- tetragonal CsNaSe (space group P4/nmm), temperature: 300 K: r2SCAN+rVV10 lattice thermal conductivity κL 1.4 W m-1 K-1, lattice thermal conductivity κ_pure of isotopically pure material 1.4 W m-1 K-1, lattice thermal conductivity at a crystallite size of 100 nm 1.0 W m-1 K-1, phonon thermal diffusivity Dph 1.1 mm²/s, isochoric volumetric heat capacity 1.23 MJ/(m³ K), heat-capacity-weighted relative anharmonic linewidth (% of phonon frequency) 3.2
- double perovskite Ba₂LuNbO₆: r2SCAN (remark: has imaginary modes) ion-clamped dielectric constant 4.54, ε_ion 41.2, RI 2.13, n_max − n_min 0.000, optical reflectivity at photon energies below Eg 0.130, electronic polarizability volume 19.1 Å³ per formula unit